Simulation summary

NV⁻ in 3C-SiC with back Sn at (+0.5, +0.5, 0)% strain
functional: PBE spin-spin tensor
zero-field splitting D: 1473 MHz